Calculated properties

1. amorphous phase of InGaZnO₄ (270 K/ps quench), O atom (bonded to 1 In, 2 Ga and 1 Zn; 3.59 Å from the defect) at interstitial H (charge -1; as a hydroxyl; nearest metals Ga at 2.4 Å, In at 2.5 Å, Zn at 2.5 Å, In at 2.8 Å and In at 2.8 Å): LAK on r²SCAN geometries (remark: such values missed their lab check; a learned potential made the glass; metals trap two of the electrons, and in HSE06 such forms are almost never as stable as charge +1; includes a lasting rearrangement of the glass) C_Q (e²qQ/h) of ¹⁷O 2.03 MHz